DFT results

Compound, Case, Method, Remark, Result
an isolated pair of neutral H and C atoms, "lowest electronic state found, positive if the C end is positive", scalar-relativistic r2SCAN, -, μ(R = 0.05 Å) 0.01 D; μ(R = 0.07 Å) 0.04 D; μ(R = 0.1 Å) 0.13 D; μ(R = 0.125 Å) 0.26 D; μ(R = 0.15 Å) 0.40 D; μ(R = 0.2 Å) 0.53 D
an isolated pair of neutral Ne and Cr atoms, "lowest electronic state found, positive if the Cr end is positive", scalar-relativistic r2SCAN, -, μ(R = 2.6 Å) -0.91 D; μ(R = 2.8 Å) -0.64 D
gaseous W(NtBu)2(OMe)2, -, PBE0-D3(BJ), -, magnitude of the dipole moment 0.85 D; HOMO level -6.46 eV; calculated HOMO–LUMO gap 6.16 eV; ZPVE 884.5 kJ mol⁻¹; standard-state entropy at 298 K 639 J/(mol K); strongest IR band position (harmonic) 1144 cm-1
gaseous Cd(OEt)2, -, PBE0-D3(BJ), -, magnitude of the dipole moment 1.76 D; HOMO level -7.12 eV; calculated HOMO–LUMO gap 5.97 eV; ZPVE 364.2 kJ mol⁻¹; standard-state entropy at 298 K 425 J/(mol K); strongest IR band position (harmonic) 1150 cm-1
gaseous Al(N(CH3)2)2(MeCp), -, PBE0-D3(BJ), -, molecular dipole 1.18 D; HOMO energy -5.58 eV; calculated HOMO-LUMO gap 5.29 eV; zero-point vibrational energy 725.8 kJ mol⁻¹; S_m° (T = 298 K) 529 J/(mol K)
gaseous MoO2(SiHCl2)Br, -, ωB97X-D3(BJ), "a species has a lower, rearranged form", net dipole moment 0.73 D
gaseous BH2OC(CH3)(CHC(CH3)(O)), -, ωB97X-D3(BJ), -, net dipole moment 5.10 D
two-atom system of uncharged B and N in free space, "lowest-energy state found, μ > 0 for N(δ+) polarity", scalar-relativistic r2SCAN, -, μ(R = 0.6 Å) -0.01 D; μ(R = 0.7 Å) 0.32 D; μ(R = 0.8 Å) 0.33 D; μ(R = 0.9 Å) -0.10 D; μ(R = 1 Å) -0.83 D; μ(R = 1.1 Å) -1.34 D
gaseous Zn(C9H16NO2)2 (C9H16NO2 has SMILES COCCCN=C(C)C=C(C)[O-]), "from the crystal with space group P2/c, 2 formula units per primitive cell", rev-vdW-DF2, -, permanent electric dipole moment (μ) 0.95 D; average Zn–O bond length 1.963 Å; average Zn–N bond length 1.974 Å
gaseous [AlH2I]2, -, PBE0-D3(BJ), -, magnitude of the dipole moment 0.01 D; HOMO level -7.89 eV; calculated HOMO–LUMO gap 6.49 eV; ZPVE 85.6 kJ mol⁻¹; standard-state entropy at 298 K 380 J/(mol K); strongest IR band position (harmonic) 1454 cm-1
two-atom system of uncharged Li and Ne in free space, "lowest-energy state found, μ > 0 for Ne(δ+) polarity", scalar-relativistic r2SCAN, -, μ(R = 2 Å) 2.22 D; μ(R = 2.2 Å) 1.90 D; μ(R = 2.4 Å) 1.56 D; μ(R = 2.6 Å) 1.22 D; μ(R = 2.8 Å) 0.90 D
an isolated pair of neutral Li and Hf atoms, "lowest electronic state found, positive if the Hf end is positive", scalar-relativistic r2SCAN, -, μ(R = 0.9 Å) 2.12 D; μ(R = 1 Å) 1.94 D; μ(R = 1.1 Å) 1.64 D; μ(R = 1.2 Å) 1.25 D; μ(R = 1.3 Å) 0.83 D; μ(R = 1.4 Å) 0.41 D